First-principles data

Calculations on K2Na2HfTe4 [No. 21] with r²SCAN yield a mean clamped-ion dielectric constant of 3.747 and a mean long-wavelength refractive index of 1.936.

With GGA-PBEsol, we obtain for MgCdGe2P3As [No. 1] (uniaxial strain ε = +4.5% along [010]) (remark: doubtful) a mean clamped-ion dielectric constant of 12.21 and a mean long-wavelength refractive index of 3.495.